Computed values

G0W0 with the Bethe-Salpeter equation (from r²SCAN) run on α-lithium gallium oxide finished: G0W0-BSE energy of the first direct exciton = 6.65 eV, calculated exciton binding energy included in the optical gap = 0.44 eV
r2SCAN run on BaZr(BO3)2 [R-3c] finished: magnetization M = 0.00 μ_B/atom
r2SCAN run on Cs2CuSb [P42/m] finished: magnetization M = 0.00 μ_B/atom
r2SCAN run on Ti2Cd7B2 [P-6m2] finished: mass density = 7.83 g/cm3, decomposition energy (negative if stable) = 10 meV atom⁻¹, E_coh = 2.97 eV/atom, D(EF) = 0.36 per eV per atom